Calculated properties

Formula	Case	Functional	Remark	Initial-state O 1s binding-energy shift (relative to its element's mean in the defect-free film) [eV]	Initial-state O 1s binding-energy shift (relative to the same atom without the defect) [eV]
amorphous indium gallium zinc oxide with an atomic ratio of In:Ga:Zn = 1:4:1	O atom (bonded to 3 Ga; 1.97 Å from the defect) at interstitial H (charge +1; as a hydroxyl; nearest metals Ga at 2.5 Å, Ga at 2.6 Å, Ga at 2.6 Å, Ga at 3.1 Å and Ga at 3.2 Å)	r2SCAN	not checked against measurements; a learned potential made the glass; without the cell's charged background, about 0.2 eV higher per unit of positive charge; with the core hole its sign may differ	0.38	0.41
non-crystalline In-Ga oxide of metal composition In:Ga = 1:5	O atom (bonded to 2 In and 2 Ga; 2.77 Å from the defect) at interstitial H (charge -1; as H on metal; nearest metals Ga at 1.6 Å, Ga at 2.1 Å, In at 2.9 Å, Ga at 3.0 Å and Ga at 3.0 Å)	r2SCAN	not checked against measurements; a learned potential made the glass; usually not the lowest form at this charge; without the cell's charged background, about 0.2 eV higher per unit of positive charge; with the core hole its sign may differ	-0.33	-0.04
non-crystalline In-Ga oxide of metal composition In:Ga = 3:1	O atom (bonded to 2 In and 1 Ga; 3.77 Å from the defect) at an O vacancy holding two H (charge 0; as two H on metals; the missing O was bonded to 3 In and 1 Ga; nearest metals Ga at 2.1 Å, In at 2.2 Å, In at 2.2 Å, In at 2.3 Å and In at 3.6 Å)	r2SCAN	not checked against measurements; a learned potential made the glass; with the core hole its sign may differ	0.19	0.07
amorphous indium gallium zinc oxide with an atomic ratio of In:Ga:Zn = 1:3:6	O atom (bonded to 1 In, 1 Ga and 1 Zn; 3.62 Å from the defect) at interstitial H (charge +1; as a hydroxyl; nearest metals Ga at 2.2 Å, Zn at 2.3 Å, Zn at 2.3 Å, Zn at 2.7 Å and Zn at 2.8 Å)	r2SCAN	not checked against measurements; a learned potential made the glass; includes a lasting rearrangement of the glass; without the cell's charged background, about 0.2 eV higher per unit of positive charge; with the core hole its sign may differ	0.20	-0.05